Simulation summary

* Hg₃MgSe₂Te₂ in Pmm2, orthorhombic, P_Se (next to 4 Hg), 1/8 substitution: r2SCAN+D4+SOC (remark: doubtful: it includes the strain energy of another functional's geometry) ΔE_sub 1.12 eV
* 4Hb-TaS₂ in P6₃/mmc, hexagonal, Ge_Ta (site 1 of 2), 1/12 substitution: HSE06+D3(BJ) density of electronic states g(E) within roughly 0.4 eV on either side of the Fermi level 0.385 states/eV per atom